First-principles data

transition-state theory on r2SCAN+rVV10 predicts that tetrakis(dimethylamido)hafnium adsorbed on a full inhibitor layer of 3-hexyne (bound by hexyne + H* → C6H11*; 2.5 per nm²) on amorphous HfO2 with 6.7 OH/nm² (1.19 nm² cell, gas at 10 Pa) (remark: not checked against measurements; one patch of a glass that a learned potential made; with estimated vibrations) has a log10 of the equilibrium fractional coverage by the intact molecule, ignoring reactions (250 °C) of -8.7.
PBEsol at r2SCAN's lattice gives the complex formed by interstitial F and interstitial H (F_{i}–H_{i}) in cubic In2O3 (charge 0, C1 symmetry, local vibrational mode: the 2nd highest of 6, a bend or wag of H across its bond to O) a harmonic wavenumber of 950 cm-1.
PBE0-D3(BJ)//ωB97X-D3(BJ) gives the reactant complex of the gas-phase abstraction Rh(acac)(cod) + OH → Rh(CH3C(O)CHC(CH2)O)(cod) + H2O (doublet; acac: acetylacetonate, cod: 1,5-cyclooctadiene) (remark: not checked against measurements) an enthalpy at 298 K relative to the separated reactants of -128.9 kJ/mol.
r2SCAN+rVV10 predicts that a shorted capacitor of wurtzite Ga0.67Sc0.33N (0001) between N-ended NbN(111) electrodes (8 cation planes thick, ordered alloy with zigzag chains of the rarer cation, rock-salt NbN strained to fit the film, abrupt single-domain model) (remark: this method missed its lab check; the electrode is strained by up to 6.2%; an electrode reconstructed; includes any change in the interface's bonding) has a change in the electron barrier on polarization switching (pointing away from the electrode minus toward it) of 0.53 eV, a change in the electron barrier on polarization switching (pointing away from the electrode minus toward it, scaled to a thick film) of 0.54 eV and an effective screening length of 0.021 Å.
r2SCAN+rVV10 predicts that wurtzite GaN doped with 41.7% Sc on the cation sites ((0001) film at +1% biaxial strain, one quasi-random Ga28Sc20N48 cell) (remark: not checked against measurements) has a static permittivity perpendicular to c (at fixed strain) of 11.06 and a static permittivity along c (at fixed strain) of 14.74.
ωB97X-D3(BJ) predicts that the gas-phase oxidative addition CuCl + HI → CuHClI has an activation entropy at 298 K and 1 bar (from separated reactants, triplet path) of -96.2 J/(mol K) and a zero-point contribution to the activation enthalpy (from separated reactants, triplet path) of -0.9 kJ/mol.
ωB97X-D3(BJ) gives gaseous SbO2(OH)⁺ (doublet, cation of: hydroxodioxoantimony) a Hirshfeld charge on the Sb atom of 1.19 e, a least positive Hirshfeld charge on one lone O on the central Sb of -0.23 e, a most positive Hirshfeld charge on one lone O on the central Sb of 0.00 e, a Hirshfeld charge on the hydroxo ligand of 0.05 e, a Hirshfeld spin population on the Sb atom of 0.04 and a lowest Hirshfeld spin population on one lone O on the central Sb of -0.02.
r2SCAN+rVV10 on rescaled rev-vdW-DF2 geometries gives Hf substituting for one Ti atom at a depth of 1.3 Å in Al-terminated γ-TiAl(110) (indices of the four-atom cell) (remark: the same calculation in rev-vdW-DF2 missed its lab check on pure metals; the slab may have a lower magnetic state) a substitution energy (Hf taken from solid Hf, Ti returned to solid Ti) of 0.15 eV and a segregation energy (from the like site 4.2 Å deep, negative if this site is favored) of -0.10 eV.